* Ag1 O4 Re1 (No. 110): PBEsol elastic modulus C33 82.97 GPa, elastic modulus C44 7.83 GPa, Poisson's ratio (Hill) 0.387, longitudinal wave velocity of the polycrystalline aggregate 2.562 km s⁻¹, transverse sound velocity vt of the polycrystalline aggregate 1.099 km s⁻¹, θD from the mean sound velocity 144.6 K
* Ni2AgIn2 (P3m1): r2SCAN+rVV10 cell volume per atom 16.7 Å³ per atom
* Ag1 C2 Li1 (No. 187): PBEsol cell volume per atom 16.1 Å³ per atom
* Mn (No. 194), optimized at 10 GPa from an initial P63/mmc cell: PBEsol unit cell dimension a 2.429 Å, c-axis length 11.77 Å, crystal density 9.101 g/cc, average nearest-neighbour interatomic distance 2.409 Å, minimum nearest-neighbour distance for Mn 2.408 Å; vs experiment: Mn (bcc) at ambient pressure: density = 7.47 g/cm³
* Cd2Zn4S2TeSe3 (Cm), -1% uniaxial strain along [001]: PBEsol computed minimum vertical band gap 0.784 eV
* Ga1 Ge1 Mn1 (No. 129), ferromagnetic (001) sheets with alternating magnetization: r2SCAN cell volume per atom 15.7 Å³ per atom
* Ag4 Au2 Mn2 Pd3 (No. 12), magnetic ordering: ferromagnetic: r2SCAN+rVV10 (remark: doubtful: it includes the strain energy of another functional's geometry) formation energy per atom -0.21 eV/atom
* La3 N3 P2 Pt2 (No. 139): r2SCAN crystal density 8.814 g/cc, average nearest-neighbour interatomic distance 2.151 Å, unit cell dimension a 3.987 Å, c-axis length 21.59 Å, mean distance between the platinum site and the 4 closest atoms 2.394 Å
* V3Al (P4/mmm): SOGGA cell volume per atom 13.4 Å³ per atom
* ordered Ta0.5Nb0.5S2 (No. 164), +2% equibiaxial strain in (0001), other strain components zero: rVV10 computed energy gap 0.00 eV
* Cu1 Ni2 Se6 (No. 12), uniaxially strained by -2% along [010]: HSE12 average DOS within approximately ±0.2 eV of the Fermi level 0.364 states/eV per atom
* Hg6 Pb1 Te8 Zn1 (No. 6): PET-OMAD-S (machine-learned potential) (remark: without LO-TO splitting) highest-frequency Γ mode without LO–TO splitting 162 cm-1
* Al2 C2 N3 V3 (No. 160), -3% biaxial strain parallel to (10-10): PBEsol cell volume per atom 8.2 Å³ per atom
* F6 Pb1 Rh1 (No. 166): LDA (remark: doubtful: the smearing may have much effect on the result) magnetization M 0.10 Bohr magnetons per atom
* Al3 As3 Ga3 P1 Sb2 (No. 8), uniaxially strained by -1.5% along [100]: vdW-DF3-opt2 computed energy gap 0.69 eV
* Ag3 P1 S4 (No. 31), uniaxially strained by -2.4% along [010]: PBEsol conduction-band effective mass 0.20 m₀